Calculated properties

crystal  space group  system  functional  remark  result
low-cristobalite SiO2(101) carrying 4.9 single (Q³) SiOH groups per 100 Å²  -  reaction O-Si(SiCl3)Cl(OH)* + H2O → O-Si(SiCl3)(OH)2* + HCl (co-reactant's ligand exchange; following O-H* + Si2Cl6 → O-Si(SiCl3)Cl2* + HCl and then O-Si(SiCl3)Cl2* + H2O → O-Si(SiCl3)Cl(OH)* + HCl; the grafted Si is bonded to one O of the surface; SiCl3 = trichlorosilyl), 1.63 nm² cell  transition-state theory on HSE06-D3(BJ)//r2SCAN+rVV10  r2SCAN+rVV10 missed its lab check on barriers; a higher saddle may lie on the way; a lower path may exist  log10 k for the surface reaction of the adsorbed reactant (k in s⁻¹, 300 °C) 1.0; log10 k for the surface reaction of the adsorbed reactant (k in s⁻¹, 400 °C) 2.5
transition state of the gas-phase oxidative addition Rh(hfac)(CO)2 + NH3 → RhH(hfac)(NH2)(CO)2  -  singlet path; hfac: hexafluoroacetylacetonate  ωB97X-D3(BJ)  -  distance between the N and H atoms of the bond being broken 1.61 Å; Mayer bond order (MBO) of the N–H bond being broken 0.37; bond-forming Rh···N distance 2.01 Å; MBO(Rh···N) for the bond being formed 0.70; bond-forming Rh···H distance 1.57 Å; MBO(Rh···H) for the bond being formed 0.66
Ru/o-ZrO2/Ru stack in short circuit ((111)-oriented Pca2_1 film, (0001)-oriented metal)  -  6 cation planes thick, hcp Ru strained to fit the film, abrupt single-domain model, polarization counted from cubic fluorite, with 1/2 O removed and 1/2 N added for each outermost cation at its top interface, polarized away from the top interface, at the interface that the polarization points away from  r2SCAN+rVV10  not checked against measurements  density of atomic contacts across the interface between film-side Zr and electrode-side Ru 30.6 per nm²; min. contact length (film Zr to electrode Ru) 2.80 Å; average length of interfacial contacts between Zr atoms of the film and Ru atoms of the electrode 3.33 Å
cyclo[C(CH3)(CHC(CH3)(O))OSi] adsorbed on Rh(100)  -  -  RPBE//rev-vdW-DF2  the same calculation in rev-vdW-DF2 missed its lab check  formation energy with CH4(g), H2O(g), SiH4(g) and H2(g) as reference species 4.06 eV
HfO2  Pca21  C on O's site next to Mg on Hf's site, charge +1, spin 1/2, on the O site with 3 Hf at a mean 2.10 Å, about C1 symmetry, nucleus: O with 1 Mg at 2.03 Å and 3 Hf at 2.14 to 2.22 Å, 3.21 Å from the atom with the most spin  r2SCAN on HSE06 geometries  the electron may be partly the host's own  e²qQ/h for ¹⁷O 1.48 MHz; Voronoi spin population of the atom 0.019 electrons
gaseous SiI(NMe2)  -  name: (dimethylamido)iodosilicon  binary-encounter-Bethe (BEB) theory on Hartree-Fock orbitals with an ωB97M-V threshold  this method missed its lab check  peak total electron-impact ionisation cross-section 16.1 Å²
a shorted capacitor of polar (Pca21) Hf0.5Zr0.5O2 (001) between W(110) electrodes  -  8 cation planes thick, ordered alloy, bcc W strained to fit the film, abrupt single-domain model, polarization counted from cubic fluorite, with 1/2 O added and 1/2 H added for each outermost cation at its top interface, at the top electrode  TASK on r2SCAN+rVV10 geometries  the same calculation in r2SCAN+rVV10 missed its lab check; includes any change in the interface's bonding  n-type SBH difference between polarization states (away from minus toward the electrode) -0.03 eV
monoclinic ZrO2  P21/c  Y on Zr's site next to interstitial H, charge -1, spin 1/2, about C1 symmetry, nucleus: Y with 7 O at 2.16 to 2.36 Å, part of the defect, 4.25 Å from the atom with the most spin  DD-PBE0 on HSE06 geometries  hardly checked against measurements for such a metal; this charge is never the stable one; the isotropic part lacks core polarization  ⁸⁹Y isotropic hyperfine coupling constant -0.06 MHz; anisotropic ⁸⁹Y hyperfine parameter b (A∥ = a + 2b) -0.03 MHz
outward diffusion of O at the TiN(100) surface  -  the most weakly bound atom of an adsorbed layer of 5.6 O atoms/nm² (4 per cell), with the others left on the surface, from its most stable site up to 2.15 Å deep to that on the surface  rev-vdW-DF2  not checked against measurements; a host atom moved far off its site; a lower route may have been missed  overall electronic energy barrier (w/o ZPVE) 0.30 eV; zero-point energy (ZPE) contribution to the activation barrier 0 eV; attempt frequency ν0 (T = 300 °C) 4.9e+12 s⁻¹
elementary step Si2H6* → SiH3SiH2* + H* on the Cl-precovered (6.3 per nm²) Si-terminated PtSi(011) surface, axes b < a < c  -  1.58 nm² cell  RPBE//rev-vdW-DF2  the reactant is unbound in this method, so this means little  intrinsic activation energy of the surface step, from the adsorbed reactant 1.23 eV
Ru(0001) (clean)  -  band of the C-C stretch of CH bonded to two C (mixed with the bend of CH bonded to two C and Ru; C-C stretch of CH bonded to two C and Ru; one mode per cell) at the reacting site before the step C5H5* + H* → CpH (earlier: CpH dissociates at a bond to H), 1.0 nm² cell  PBEsol  such values missed their lab check in r2SCAN+rVV10  ν̃_harm 1277 1/cm
rutile titanium(IV) oxide  P4_2/mnm, no. 136  point defect Ir_Ti, net spin 0 μB at charge -1 and 1 μB at charge -2  DD-r2SCAN  depends on the cell's size; the host also self-traps holes; such values missed their lab check  Eem for hole capture at q = -2 (vertical, if radiative) 2.32 eV
amorphous In-Zn mixed oxide with a molar In-to-Zn ratio of 1:1  -  O atom (bonded to 2 In and 1 Zn; 3.29 Å from the defect) at interstitial H (charge -1; as H on metal; nearest metals In at 1.8 Å, In at 2.7 Å, Zn at 2.9 Å, In at 2.9 Å and Zn at 3.5 Å)  r²SCAN  such values missed their lab check; a learned potential made the glass; the structure isn't a minimum in HSE06; usually not the lowest form at this charge  ¹⁷O NMR quadrupolar coupling parameter C_Q 5.39 MHz; asymmetry ηQ of the quadrupole coupling tensor 0.16
bare (10-10) face of AlN  -  surface Al atom (bonded to 3 N, and to F of the adsorbate; 0.1 Å above the adsorbate-free surface's top heavy atom; one of 2 alike) beside reacted BF3 (split into BF2 (on Al and N) and F (on Al)), coverage 1.08 per nm²  r2SCAN on r2SCAN+rVV10 geometries  other products may be lower  ground-state q_Bader(Al) 2.44 e; final-state Bader charge of Al, including the core-hole charge 2.80 e; spread of initial-state Al 2p3/2 binding-energy shifts over like sites (maximum minus minimum) 0.07 eV
Ga2O3 in the amorphous state  -  Ga atom (bonded to 4 O; 3.73 Å from the defect) at interstitial H (charge -1; as a hydroxyl; nearest metals Ga at 2.4 Å, Ga at 2.4 Å, Ga at 2.9 Å, Ga at 3.3 Å and Ga at 3.4 Å)  r²SCAN  not checked against measurements; a learned potential made the glass; metals trap two of the electrons; includes a lasting rearrangement of the glass; without the cell's charged background, about 0.2 eV higher per unit of positive charge; with the core hole its sign may differ  Ga 1s binding energy shift in the initial-state approximation, relative to the Ga mean in the pristine film 0.33 eV; initial-state Ga 1s core-level shift (CLS) from the same atom's binding energy in the pristine structure -0.10 eV
amorphous In-Zn oxide (In:Zn = 5:1)  -  O atom (bonded to 4 In; 3.44 Å from the defect) at interstitial H (charge +1; as a hydroxyl; nearest metals Zn at 2.5 Å, In at 2.6 Å, In at 2.7 Å, In at 2.9 Å and In at 3.1 Å)  HSE06 on r2SCAN geometries  such values missed their lab check; a learned potential made the glass  ¹⁷O NMR quadrupolar coupling parameter C_Q -2.45 MHz
reaction of adsorbed hfac with adsorbed NH3 to give adsorbed Hhfac and adsorbed NH2 on Ir(100)  -  Hhfac: hexafluoroacetylacetone (enol), hfac: hexafluoroacetylacetonate  r2SCAN+rVV10//rev-vdW-DF2  not checked against measurements  reaction energy E_rxn, non-interacting separate adsorbates -0.26 eV
single bismuth atom on the (0001) face of hafnium  -  -  transition-state theory on r2SCAN+rVV10 with PBEsol's prefactor  this method missed its lab check on barriers; the slab's magnetism may be an artefact; only a scale, as the barrier is under 3 kT  surface-diffusion hop rate per path, lowest-barrier direction, 250 °C 6.7e+10 s⁻¹; surface-diffusion hop rate per path, lowest-barrier direction, 400 °C 1.2e+11 s⁻¹
reaction HfCp(NH)Cl* → HfCp(NH)* + Cl* on Hf/N-terminated HfN(100)  -  -  harmonic transition-state theory on optB88-vdW//rev-vdW-DF2  the same calculation in rev-vdW-DF2 missed its lab check on barriers  log10 of the forward rate constant in s⁻¹ at 200 °C 5.4; log10 of the forward rate constant in s⁻¹ at 300 °C 6.7; log10 of the forward rate constant in s⁻¹ at 400 °C 7.6; log10 of the backward rate constant in site⁻¹ s⁻¹ at 300 °C and unit coverages 7.8
corundum (aluminum(III) oxide)  -  C_O-La_Al associate, in its lowest form at each charge  r²SCAN  not checked against measurements  relaxation volume for q = -1, EF at the VBM 25.0 Å3; relaxation volume for q = -1, EF at the CBM 17.0 Å3
clean silicon (001) 2×1 surface under an equibiaxial in-plane strain of −1.5%  -  reaction Bi (adatom) + Si (top layer) → Bi (top layer) + Si (adatom) (an adatom's exchange into the top layer), 2.29 nm² cell  r2SCAN+rVV10  -  ZPE(final state) − ZPE(initial state) -0.01 eV
Cr solute atom at the Σ3 (111) symmetric tilt grain boundary about [1-10] in fcc Cu  -  one solute atom per 0.66 nm²  r²SCAN  only its sign was checked against measurements  Rice-Wang embrittlement energy per solute atom, signed negative for embrittlers and positive for cohesion enhancers, solute at its lowest-energy site on either fracture surface -0.14 eV; Δ(2γ_int), solute at its most stable site on either fracture surface -0.03 J/m²
the reaction CH3OH* → CH3O* + H* on Al-terminated NiAl(100)  -  -  harmonic transition-state theory on RPBE//rev-vdW-DF2  -  log10 of the forward rate constant in s⁻¹ at 200 °C 11.2; log10 of the forward rate constant in s⁻¹ at 300 °C 11.5; log10 of the forward rate constant in s⁻¹ at 400 °C 11.8; log10 of the backward rate constant in site⁻¹ s⁻¹ at 300 °C and unit coverages -1.0; common logarithm of the reaction probability per molecule striking the surface from the gas at 300 °C -0.7
first transition state in the aqueous cleavage of the Ge-O bond of GeH2(GeH3)-OH (a cluster model of germanium) by HF  -  3 further explicit waters, etchant at 1 mol/L, associative path; at this point: Ge-F forms and 4 H transfers  B3LYP-D4/C-PCM  -  imaginary frequency magnitude 386 1/cm